r²SCAN+SOC predicts that a neutral Sr-on-Ca antisite in SrCaGa4 in F-43m (48-atom cell, from the pure elements) (remark: doubtful: it includes the strain energy of another functional's geometry) has a ΔEf of 0.08 eV.
SCAN+rVV10 predicts that neutral interstitial phosphorus (P_{i}) in CsMg4PAs2 in P4/mmm (32-atom cell, from the pure elements) (remark: doubtful: it includes the strain energy of another functional's geometry) has a ΔEf of 1.97 eV.
PBEsol gives a neutral sulfur vacancy (V_{S}) (site 2 of 4) in Zn6S4SeTe in Cm (36-atom cell, from the pure elements) a ΔEf of 3.88 eV.
HSE06 gives neutral interstitial silicon (Si_{i}) in TiSi3O8 in P3 (36-atom cell, from the pure elements) a ΔEf of 3.51 eV.
r²SCAN+rVV10 gives a neutral Hg vacancy in BaSrHgSn in F-43m (32-atom cell, from the pure elements) a ΔEf of 0.75 eV.
rev-vdW-DF2 gives neutral platinum on the sulfur site (Pt_{S}) (next to 3 Sn) in Sn3PtS8 in R-3m (24-atom cell, from the pure elements) a ΔEf of 1.51 eV.
HSE06 gives a neutral nitrogen vacancy (V_{N}) (next to 6 Ta) in Ta2WN3 in P-6m2 (24-atom cell, from the pure elements) (remark: doubtful: it includes the strain energy of another functional's geometry) a ΔEf of 3.97 eV.
r²SCAN+rVV10+SOC predicts that a neutral lanthanum vacancy (V_{La}) (18-fold site) in LaPdNi3B in P6/mmm (36-atom cell, from the pure elements) (remark: doubtful: it includes the strain energy of another functional's geometry) has a ΔEf of 3.11 eV.